{"formula": "Mn6N", "sg": "C2/m", "case": "(131) surface, ending in 3 Mn over N", "xc": "DFT-r2SCAN", "direction-averaged surface stress (tensile positive) [N/m]": 1.0}
{"formula": "monoclinic gallium oxide", "case": "S substituting for O next to interstitial H", "xc": "PBE0", "binding energy ((S_O–H_i)^{3+} from S_O^{2+} + H_i^{+}, positive if bound) [eV]": -0.52, "binding energy ((S_O–H_i)^{+} from S_O^{0} + H_i^{+}, positive if bound) [eV]": 0.01}
{"formula": "monoclinic dicopper tin trisulfide", "case": "Al substituting for Sn, in the growth environment that most promotes this defect", "xc": "r2SCAN with HSE06 band edges", "remark": "further charges may be stable", "formation energy E_f of the defect with charge -1 for a Fermi level at the top of the valence band [eV]": 0.65}
{"formula": "hexagonal MnPtGa", "sg": "P63/mmc, no. 194", "case": "dilute V impurity", "xc": "DFT-r2SCAN", "remark": "it replaces Mn", "enthalpy of solution at saturation [eV]": -0.01, "change in volume on solute incorporation [Å³ per solute atom]": -0.5, "solute magnetic moment [μ_B]": -2.2}
{"formula": "RbPaCl6", "sg": "R-3m, no. 166", "xc": "r2SCAN+rVV10", "theoretical Eg [eV]": 2.61}
{"formula": "Ag2CdSiTeSe3", "sg": "Cm, no. 8", "case": "Sr substituting for Ag", "xc": "r2SCAN+rVV10 with HSE06 band edges", "(+/0) charge transition level above the VBM [eV]": 1.19, "(+/0) charge transition level below the CBM [eV]": 0.02}
{"formula": "LaIrIn2", "sg": "Cmcm", "case": "(100) surface, ending in LaIrIn2 over LaIrIn2", "xc": "DFT-r2SCAN", "surface energy per unit area [J/m²]": 1.10}
{"formula": "gallium vanadate (GaVO4)", "sg": "Cmcm, no. 63", "case": "vacant vanadium site, in the growth environment that most promotes this defect", "xc": "r2SCAN with HSE06 band edges", "remark": "further charges may be stable", "energy of defect formation with the Fermi level at the gap centre [eV]": 6.11}